Calculated properties

Cr_Mo with an adjacent Te vacancy in freestanding single-layer 2H-MoTe₂
functional: HSE06
remark: such sites, shapes and spins missed their lab check
shortest Cr–Te bond length, charge state +1: 2.62 Å
net Bader charge of Cr in the +1 charge state: 0.84 e
shortest Cr–Te bond length, charge state 0: 2.62 Å
net Bader charge of Cr in the 0 charge state: 0.85 e
shortest Cr–Te bond length, charge state -1: 2.63 Å
net Bader charge of Cr in the -1 charge state: 0.84 e

alpha-dibismuth tritelluride, Cr_Bi center
functional: DD-RSH-CAM
d_min(Cr–Te), q = 0: 2.82 Å
magnitude of the Cr displacement from its lattice site for defect charge 0: 0.31 Å
d_min(Cr–Te), q = -1: 2.90 Å
magnitude of the Cr displacement from its lattice site for defect charge -1: 0.20 Å

ZnTe (F-43m), Cr on Zn's site
functional: HSE06
d_min(Cr–Te), q = +1: 2.64 Å
magnitude of the Cr displacement from its lattice site for defect charge +1: 0.06 Å
d_min(Cr–Te), q = 0: 2.66 Å
magnitude of the Cr displacement from its lattice site for defect charge 0: 0.02 Å